DFT results

[r2SCAN+rVV10] α-cristobalite SiO₂(101) with a single-silanol density of 4.9 nm⁻², band of the Ge-O stretch of OH bonded to Ge (one mode per cell) at the reacting site before the step Ge-O-H* + HfCl4 → Ge-O-HfCl3* + HCl (earlier: GeCl4 binds at O-H and loses Cl as HCl, then H2O replaces the grafted group's Cl with OH, releasing HCl (three times)), 1.6 nm² surface cell (remark: not checked against measurements): IR intensity per cell from the dynamic dipole normal to the surface = 0.0 km/mol